According to r²SCAN, Sr2CuGe2 (space group C2/m) has a unscreened plasma energy of free electrons of 2.47 eV, a least unscreened plasma energy over polarisations of 1.58 eV, a lowest plasmon of 12.22 eV, a sunlight absorbed by an opaque piece of 57 %, a daylight through a 10 nm film of 33 % and a width of hyperbolic range of 0.24 eV.
According to r²SCAN, Hf2Zr6Pd3Ag intermetallic (space group P4/mmm, No. 123) has a resistivity times mean free path along worst axis of 35.5 ×10⁻¹⁶ Ω m².
According to r2SCAN+rVV10, the strontium calcium tin nitride SrCa2SnN (space group P4/mmm, No. 123) has a wavelength (dip in reflectance) of 620 nm and a reflectance (dip in reflectance) of 13 %.
According to r²SCAN, PuNi4 intermetallic (space group C2/m, No. 12) has a calculated band gap with spin-orbit coupling of 0.00 eV.
According to r²SCAN, Mg3Pd3Sn intermetallic (space group Cmmm, No. 65) has a volume of 18.1 Å³ per atom.
At the r²SCAN level, the tantalum nickel germanide Ta2NiGe (space group P-1, No. 2) shows a plasma frequency of 2.69 eV, a rms Fermi velocity of 2.52 ×10⁵ m/s, a resistivity times mean free path of 18.7 ×10⁻¹⁶ Ω m², a lowest plasma frequency of 2.46 eV, a highest plasma frequency of 3.01 eV and a resistivity times mean free path along best axis of 15.3 ×10⁻¹⁶ Ω m².
According to r2SCAN+rVV10, Au2AlTe3 (space group Cc) has a mean Bader charge (Au) of -0.25 e, a mean Bader charge (Al) of 1.92 e and a mean Bader charge (Te) of -0.48 e.
At the HSE level, anti-PbCl2-type Cs2S shows a calculated band gap of 3.26 eV.
At the r²SCAN level, Na3SbF6 (space group P21/c) shows a nearest neighbours (Sb–F) of 2.18 Å and a nearest neighbours (Na–F) of 2.20 Å.
According to r2SCAN+rVV10 shifted to the HSE06 gap, the sodium neodymium bismuth telluride Na2NdBiTe4 (space group P2/m, No. 10) has a refractive index at long wavelengths of 3.07, an electronic permittivity of 9.42, a refractive index at 589 nm of 3.84, a birefringence at long wavelengths of 0.269, a birefringence at 589 nm of 0.694 and an onset of direct absorption at 1 per μm of 2.13 eV.
At the r2SCAN+rVV10 level, the tantalum platinum telluride Ta2PtTe7 (space group C2/m, No. 12) shows a volume of 27.7 Å³ per atom.
At the HSE level, PrAuSn intermetallic (space group P63mc, No. 186) (remark: 4f levels left out) shows a calculated band gap of 0.00 eV.
According to r2SCAN+rVV10, the barium gallium zirconium telluride Ba2GaZrTe5 (space group Cmc21, No. 36) has a bulk modulus of 34 GPa.
At the r2SCAN shifted to the HSE06 gap level, Cs2TiF7 (space group C2/c) shows a refractive index at long wavelengths of 1.75, an electronic permittivity of 3.07, a refractive index at 589 nm of 2.64, a birefringence at long wavelengths of 0.413, a birefringence at 589 nm of 2.325 and an onset of direct absorption at 1 per μm of 2.01 eV.
According to r²SCAN, the silver manganese chromium selenide Ag2MnCr2Se6 (space group C2/m, No. 12) has an energy above hull of 31 meV/atom, a cohesive energy of 3.41 eV/atom and a density of 5.95 g/cm³.
At the r²SCAN level, Ba3Ga2NbO9 (space group P-3m1) shows a mean Bader charge (Ba) of 1.58 e, a mean Bader charge (Ga) of 1.99 e, a mean Bader charge (Nb) of 2.81 e and a mean Bader charge (O) of -1.28 e.